DFT results

AsBeP (space group #33); DFT (PBEsol); E_f -0.20 eV atom⁻¹
Ge3Ni7Si (space group #187); HSE06 hybrid DFT; near-Fermi-level density of states (DOS, window half-width ≈ 0.4 eV) 0.368 states/eV per atom